DFT results

1. α-cristobalite SiO2(101) with 4.9 single silanols per nm², reaction O-H* + Co(EtCp)2 → O-Co(EtCp)* + EtCpH (first ligand exchange), 1.63 nm² cell: HSE06-D3(BJ)//r2SCAN+rVV10 with a ωB97M-V cluster correction (remark: r2SCAN+rVV10 missed its lab check on barriers; a spin crossing wasn't calculated; its electronic state is in doubt) activation barrier (from the adsorbed state) 1.37 eV, transition-state energy (relative to the separated reactants) 0.42 eV, reverse barrier (from the adsorbed products) 0.63 eV
2. monoclinic HfO2 [#14], Be incorporated on the Hf sublattice: DD-RSH-CAM (remark: this charge state isn't settled) displacement of the Be atom from the lattice site (charge +2) 1.11 Å